Computed values

- Ca4Ag2Ga (R-3m): HSE06 hybrid DFT (remark: doubtful: it includes the strain energy of another functional's geometry) E_f -0.2 eV/atom
- In3 La2 Te6 Y1 (C2/m): PET-OMat-S (machine-learned potential) E_f -1.1 eV/atom
- SrTl2AsP (P1): DFT (PBEsol) E_f -0.4 eV/atom
- N8 Si3 Sn3 (Imm2): DFT (PBEsol) (remark: doubtful: two programs disagree under PBEsol) E_f -0.3 eV/atom
- Bi1 Ga1 In4 Sn2 (P4̄m2): GAM (remark: doubtful: it includes the strain energy of another functional's geometry) E_f 0.0 eV/atom
- Cu4Al (P-3m1): r2SCAN meta-GGA E_f 0.0 eV/atom
- Mo2 V9 (C2/m): PET-OMAD-S (machine-learned potential) E_f -0.1 eV/atom
- Au2 Nb1 Zn3 (P4/mmm): PET-OMat-S (machine-learned potential) E_f -0.2 eV/atom
- Mo1 Rh2 Ti6 W3 (I4mm): DFT-LDA (remark: doubtful: it includes the strain energy of another functional's geometry) E_f -0.3 eV/atom
- Ge6 S5 Sn1 Te2 (Imm2): PET-OMat-S (machine-learned potential) E_f -0.2 eV/atom
- Cr3FeCo8 (Cm): DFT (PBEsol) E_f 0.0 eV/atom
- Al4 Cu2 Ti3 (C2/m): DFT (PBEsol) E_f -0.4 eV/atom
- C3 Nb2 Zr2 (C2/m): r2SCAN meta-GGA E_f -0.9 eV/atom
- WPt2Ni (I4/mmm): DFT-LDA (remark: doubtful: it includes the strain energy of another functional's geometry) E_f -0.3 eV/atom
- In1 Pt1 Sr1 (P2₁3): DFT (PBEsol) E_f -0.6 eV/atom
- Al2 In2 Mo2 Sc1 (Imm2): SCAN (remark: doubtful: it includes the strain energy of another functional's geometry) E_f -0.2 eV/atom